Simulation summary

Compound & Symmetry & Case & Method & Remark & Result \\
\hline
4H-CSi & P6$_{3}$mc & C$_\text{i}$ & HSE & - & net spin moment (charge +2) 0 μB; net spin moment (charge +1) 1 μB; net spin moment (charge -1) 1 μB; net spin moment (charge -2) 0 μB \\
m-HfO$_{2}$ & - & Nb$_\text{Hf}$–Lu$_\text{Hf}$ complex & HSE & - & net spin moment (charge +1) 1 μB; net spin moment (charge 0) 0 μB; net spin moment (charge -1) 1 μB; net spin moment (charge -2) 2 μB \\
β-Ga2O3 & C2/m & Fe on Ga's site next to Hf on Ga's site & HSE & - & net spin moment (charge +1) 5 μB; net spin moment (charge 0) 4 μB \\
ordered Hf$_{0.5}$Zr$_{0.5}$O$_{2}$ & Pc & Mg$_\text{Hf}$–Ga$_\text{Hf}$ complex, ordered alloy & HSE & the host may rearrange around Ga_Hf–Mg_Hf(0) & net spin moment (charge 0) 1 μB \\
monoclinic O$_{2}$Zr & - & F$_\text{i}$–Sc$_\text{Zr}$ complex & HSE & Sc_Zr–F_i can rearrange into a lower defect & net spin moment (charge -2) 0 μB \\
alpha-Al$_{2}$O$_{3}$ & - & O$_\text{i}$–O$_\text{i}$ complex & HSE & O_i–O_i(-4) may not be converged & net spin moment (charge -4) 0 μB \\
InGaZnO4 & P2/m & N on O's site next to a vacancy of O, an ordered alloy & HSE & - & net spin moment (charge +2) 1 μB; net spin moment (charge +1) 0 μB; net spin moment (charge -1) 0 μB \\
alpha-quartz O$_{2}$Si & P3$_{2}$21 & H$_\text{i}$–v$_\text{Si}$ complex & HSE & - & net spin moment (charge +1) 2 μB; net spin moment (charge 0) 1 μB; net spin moment (charge -2) 1 μB \\